DD-r²SCAN predicts that Sn on Hf's site next to a vacancy of O in monoclinic HfO2 (P21/c) (on the O site with 3 Hf neighbours at a mean 2.08 Å, net spin 0 μB at charge 0 and 1 μB at charge -1) (remark: the host also self-traps holes; such values missed their lab check) has a photon energy of vertical emission on hole capture at charge -1, if radiative of 4.14 eV and a vertical excitation energy from the VBM to the defect level, initial charge state 0 of 6.29 eV.